[MACE-MPA-0 (machine-learned potential)] Pb4SnSe2Te3 [I4mm], (100) surface, 4.4 Å film: surface formation energy = 0.14 J/m2
[PET-MAD-S 1.6 (machine-learned potential)] HfPt2Cu [I4/mmm], (100) slab, slab thickness = 7.9 Å: surface formation energy = 2.30 J/m2
[MS-B86bl] NbPt3 [Pmmn], (100) surface, 6.8 Å film (remark: doubtful: it includes the strain energy of another functional's geometry): surface formation energy = 1.93 J/m2
[PBEsol] MgY2Sc [P4/mmm], (110) slab, slab thickness = 5.0 Å: surface formation energy = 1.03 J/m2
[BEEF-vdW] Cd2P3I [C2/c], (010) surface, 9.3 Å film (remark: doubtful: it includes the strain energy of another functional's geometry): surface formation energy = 0.73 J/m2
[r2SCAN] In2Ga2As3Sb [Cm], (010) slab, slab thickness = 8.4 Å: surface formation energy = 0.46 J/m2
[HSE06] EuPdP [P63/mmc], (11-20) surface, 4.1 Å film (remark: doubtful: it includes the strain energy of another functional's geometry): surface formation energy = 1.13 J/m2
[HSE06] Ca2RuZn6 [P-3m1], (0001) slab, slab thickness = 11.6 Å (remark: doubtful: it includes the strain energy of another functional's geometry): surface formation energy = 0.72 J/m2
[LDA] Ti2NbIn [Fm-3m], (110) surface, 11.6 Å film (remark: doubtful: it includes the strain energy of another functional's geometry): surface formation energy = 2.04 J/m2
[PET-OMat-S (machine-learned potential)] TiMoAl2 [Imm2], (010) surface, 12.6 Å film: surface formation energy = 1.84 J/m2
[SevenNet-l3i5 (machine-learned potential)] In5NP2As2 [Cm], (010) surface, 8.2 Å film: surface formation energy = 0.48 J/m2
[r2SCAN] KCNSe [Pbcm], (010) slab, slab thickness = 13.4 Å: surface formation energy = 0.20 J/m2
[PBEsol+D3(BJ)] LiUN2 [I41/amd], (001) surface, 8.3 Å film (remark: doubtful: it includes the strain energy of another functional's geometry): surface formation energy = 1.45 J/m2
[SCAN+rVV10] ZnIn4P4S [R3m], (11-20) slab, slab thickness = 4.1 Å (remark: doubtful: it includes the strain energy of another functional's geometry): surface formation energy = 0.62 J/m2
[HSE06] Pb2HgS2I2 [C2/m], (010) slab, slab thickness = 6.6 Å: surface formation energy = 0.23 J/m2
[BEEF-vdW] Ba2PdAu6Si [R-3m], (11-20) slab, slab thickness = 9.9 Å (remark: doubtful: it includes the strain energy of another functional's geometry): surface formation energy = 0.57 J/m2
[HSE06] WCo4Al [P-3m1], (10-10) slab, slab thickness = 8.0 Å (remark: doubtful: it includes the strain energy of another functional's geometry): surface formation energy = 1.95 J/m2
[PET-OMat-S (machine-learned potential)] CoPd2 [Immm], (001) surface, 4.0 Å film: surface formation energy = 1.69 J/m2
[r2SCAN] Y2PdGa [Fm-3m], (110) slab, slab thickness = 7.4 Å: surface formation energy = 1.09 J/m2
[HSE06] Mg2LaZn2Sn2 [R-3m], (11-20) slab, slab thickness = 11.7 Å (remark: doubtful: it includes the strain energy of another functional's geometry): surface formation energy = 0.63 J/m2
[r2SCAN] NiCu3Al [R3m], (11-20) slab, slab thickness = 9.1 Å (remark: doubtful: it includes the strain energy of another functional's geometry): surface formation energy = 1.54 J/m2
[r2SCAN] Pt7Ni2 [P-31m], (11-20) slab, slab thickness = 9.4 Å: surface formation energy = 2.01 J/m2
[PBEsol] TiCuAl [P-6m2], (11-20) slab, slab thickness = 4.2 Å: surface formation energy = 1.92 J/m2
[HSE06] Sc3As2Se [Immm], (100) surface, 7.6 Å film (remark: doubtful: it includes the strain energy of another functional's geometry): surface formation energy = 1.31 J/m2
[HSE06] PdCuZnAl [F-43m], (110) slab, slab thickness = 6.3 Å (remark: doubtful: it includes the strain energy of another functional's geometry): surface formation energy = 1.30 J/m2
[SevenNet-l3i5 (machine-learned potential)] ZrPtZnIn [F-43m], (110) surface, 4.6 Å film: surface formation energy = 0.68 J/m2
[PBEsol] Mn2NiAl3 [P4/mmm], (110) slab, slab thickness = 5.9 Å: surface formation energy = 2.10 J/m2
[r2SCAN] VW [P4/nmm], (001) surface, 12.2 Å film: surface formation energy = 4.09 J/m2
[vdW-DF3-opt2] YZn2Ga2 [I4/mmm], (100) surface, 12.1 Å film (remark: doubtful: it includes the strain energy of another functional's geometry): surface formation energy = 1.15 J/m2
[r2SCAN] Zr2Ti2C3N [R-3m], (11-20) slab, slab thickness = 6.3 Å: surface formation energy = 3.03 J/m2
[r2SCAN] Sc3Ru2IrAl3 [P-62m], (10-10) surface, 11.7 Å film: surface formation energy = 1.68 J/m2
[PET-OMat-S (machine-learned potential)] Mg3SSe2 [Immm], (100) slab, slab thickness = 5.7 Å: surface formation energy = 0.88 J/m2